| compound | space group | method | result |
|---|---|---|---|
| C₁₀H₁₂AgN₅O₃ | C2/c | r2SCAN+rVV10 | electron band mass 19.00 m0 |
| KIBr | I4/mmm | r2SCAN+rVV10 | energy separation ΔE to the next valence band 0.00 eV |